Calculated properties

r2SCAN+rVV10 predicts that rhombohedral MgSc$_2$GeO$_6$ (space group R3) (remark: doubtful: it includes the strain energy of another functional's geometry) has an energy of formation of -3.1 eV per atom.
r2SCAN meta-GGA gives monoclinic La$_4$Ag$_3$Au (space group Pm) an energy of formation of -0.4 eV per atom.
optPBE-vdW predicts that trigonal TiRhZn (space group P$\bar{3}$m1) (remark: doubtful: it includes the strain energy of another functional's geometry) has an energy of formation of -0.6 eV per atom.
r2SCAN meta-GGA predicts that cubic Nb$_2$Ru$_6$B (space group Fm$\bar{3}$m) has an energy of formation of -0.3 eV per atom.
r2SCAN meta-GGA predicts that Zn4Se2STe (space group I-42m) has an energy of formation of -0.8 eV per atom.
DFT-LDA gives triclinic AgCu$_3$In (space group P$\bar{1}$) (remark: doubtful: it includes the strain energy of another functional's geometry) an energy of formation of 0.0 eV per atom.
DFT-LDA predicts that monoclinic InGaBP$_3$ (space group Cm) (remark: doubtful: it includes the strain energy of another functional's geometry) has an energy of formation of -0.2 eV per atom.
HSE06 hybrid DFT gives FrPbSb (space group C2/m) (remark: doubtful: it includes the strain energy of another functional's geometry) an energy of formation of -0.3 eV per atom.
PBEsol+D3(BJ) predicts that orthorhombic CuBSTe (space group I2$_1$2$_1$2$_1$) (remark: doubtful: it includes the strain energy of another functional's geometry) has an energy of formation of -0.1 eV per atom.
DFT (PBEsol) predicts that trigonal SrCoO$_6$At (space group P312) has an energy of formation of -1.3 eV per atom.
DFT (PBEsol) gives monoclinic La$_4$Ir$_4$ZnPd$_3$ (space group P2/m) an energy of formation of -0.7 eV per atom.
BLYP predicts that triclinic InSb$_2$Se (space group P$\bar{1}$) (remark: doubtful: it includes the strain energy of another functional's geometry) has an energy of formation of -0.1 eV per atom.
r2SCAN meta-GGA gives tetragonal HfZrTi$_2$Pd$_2$ (space group I4/mmm) an energy of formation of -0.5 eV per atom.
r2SCAN+SOC gives monoclinic Ti$_2$Ta$_2$C$_3$ (space group C2/m) an energy of formation of -0.9 eV per atom.
PET-MAD-S 1.6 (machine-learned potential) gives monoclinic Al$_2$SeS$_2$ (space group Cc) an energy of formation of -1.2 eV per atom.
DFT (PBEsol) gives HfZrZn4 (space group Immm) an energy of formation of -0.3 eV per atom.